Simulation summary

Ni5Ge(100) [Cmmm], film thickness 5.3 Å by SevenNet-0 (machine-learned potential) => surface energy 1.72 J/m²
V2Al3 [P4132], (001) surface, 10.0 Å film by PET-OMat-S (machine-learned potential) => surface energy 1.74 J/m²
Zr2Ta2WC5(100) [C2/m], film thickness 13.8 Å by r²SCAN+SOC (remark: doubtful: it includes the strain energy of another functional's geometry) => surface energy 3.27 J/m²
Cu2InAlTe4(100) [I-42m], film thickness 15.2 Å by PET-OMAD-S (machine-learned potential) => surface energy 0.57 J/m²